{"compound": "GaB2As2Sb", "space_group": "P3m1", "method": "sX-LDA", "calculated band gap [eV]": 0.70}